Calculated properties

Crystal & Space group & Functional & Remark & Formation energy referenced to the R-3m phases of Fr3K2AgSb2 and Fr3K2AgP2 [meV atom⁻¹] \\
\hline
Fr3K2AgSbP & No. 160 & HSE06 & doubtful: it includes the strain energy of another functional's geometry & 1.444 \\